Simulation summary

With DFT-r2SCAN, we obtain for CdTeS3 (P21/c) a bulk modulus B of 21 GPa.
Calculations on YMnBO$_5$ (P2$_1$/c, No. 14) with r²SCAN+U yield an E$_{form}$ of -2.83 eV atom⁻¹.
With DFT-r2SCAN, we obtain for NaCdP (P6$_3$/mmc, No. 194) a bulk modulus B of 37 GPa.
With DFT-r2SCAN, we obtain for MgMnCo3Ge (P63mc) a magnetocrystalline anisotropy field from self-consistent r2SCAN calculations of 2.6 T, a κ (magnetic hardness, r2SCAN, self-consistent) of 1.01, a self-consistent r2SCAN energy-product limit of 329 kJ/m³ and a r2SCAN saturation magnetization μ_0M_s of 1.29 T.
With DFT-r2SCAN, we obtain for RuCu (P2/m, No. 10) a total magnetic moment per atom of 0.00 μ_B/atom.
With DFT-r2SCAN, we obtain for the (001) surface of Sr4CaO5 (I4/m) an ionization potential of 3.80 eV.
Calculations on CuSc$_2$TaN$_4$ (Pbca, No. 61) with DFT-r2SCAN yield a total magnetic moment per atom of 0.00 μ_B/atom.
With r²SCAN+rVV10, we obtain for BiMg$_3$O$_5$ (P-1, No. 2) (no spin) an atomic volume of 11.3 Å3/atom.
With r²SCAN+rVV10, we obtain for Ni$_2$ZnAs$_2$ (R3m, No. 160) an E$_{form}$ of -0.24 eV atom⁻¹.
Calculations on VPdAu (Ama2) with DFT-r2SCAN yield an atomic volume of 15.6 Å3/atom.
With r²SCAN+D4, we obtain for Nb$_2$VSe$_6$S$_3$ (P2$_1$/m, No. 11) (remark: the magnetic order is undecided) a site magnetic moment (max.) of 1.03 μ_B, a saturation magnetisation μ_0M_s of 0.00 T, a magnitude of the spin polarisation P at the Fermi energy of 0.00 % and an energy advantage of parallel spin alignment over the best alternative arrangement of -3 meV per magnetic atom.
With r²SCAN+DMFT at 600 K with a fixed double counting, paramagnetic, we obtain for Hf2Mn4Zn3C3 (Cmcm) (double counting: fixed, bands: r2scan, kelvin: 600) an energy gap from paramagnetic DMFT of 0.0 eV, a DMFT mass enhancement of 1.44, a γ$_{DMFT}$ per f.u. of 26.8 mJ/(mol K²), a DMFT long-time local moment along one axis in the paramagnetic state, maximum over sites of 0.36 μ_B and a maximum DMFT instantaneous local moment √⟨m_z²⟩ of 1.89 μ_B.
With DFT-HSE06, we obtain for Cs4Ag2TiWS8 (C2) a calculated E$_g$ of 2.22 eV.
Calculations on CsBiMoSe$_5$ (P1, No. 1) with DFT-r2SCAN yield a total magnetic moment per atom of 0.00 μ_B/atom.
With r²SCAN+rVV10, we obtain for RuNb$_2$O$_7$ (P2$_1$, No. 4) a total magnetic moment per atom of 0.00 μ_B/atom.
Calculations on MgAlSb (Cmcm, No. 63) with r²SCAN+rVV10 yield a total magnetic moment per atom of 0.00 μ_B/atom.
With DFT-r2SCAN, we obtain for Gd$_2$MoO$_5$ (C2/m, No. 12) an E$_{form}$ of -3.17 eV atom⁻¹.
Calculations on Ni$_8$Pt (P-3m1, No. 164) with DFT-r2SCAN yield an E$_{form}$ of 0.04 eV atom⁻¹.
With r²SCAN+rVV10, we obtain for Ag2SnTe3 (P-3m1) an E$_{form}$ of -0.12 eV atom⁻¹.
Calculations on NiZr2O5 (P21/c) with r²SCAN+U yield an E$_{form}$ of -3.13 eV atom⁻¹.
With r²SCAN+rVV10, we obtain for CdIn2SnBi4 (I-42m) a total magnetic moment per atom of 0.00 μ_B/atom.
With DFT-r2SCAN, we obtain for niobium copper boride (Nb5CuB3) (Cmcm, no. 63) an E$_{form}$ of -0.56 eV atom⁻¹.
Calculations on Ba2InTaO6 (Fm-3m) with r²SCANh yield a calculated E$_g$ of 5.70 eV.
Calculations on YNb$_3$C$_3$ (C2/m, No. 12) with DFT-r2SCAN yield a ρ of 6.87 g/cc, a formation energy with respect to competing phases of 37 meV per atom, an E$_{coh}$ per atom of 7.21 eV atom⁻¹ and a DOS at the Fermi level of 0.36 per eV per atom.